First-principles data

We ran RPBE//rev-vdW-DF2 on adsorbed F atom on RuAl(110) with mixed Al–Ru termination (remark: the same calculation in rev-vdW-DF2 missed its lab check on binding energies) and found that its harmonic free energy of adsorption at 10 Pa (200 °C) is -3.20 eV, its harmonic free energy of adsorption at 10 Pa (300 °C) is -3.00 eV and its harmonic free energy of adsorption at 10 Pa (400 °C) is -2.80 eV.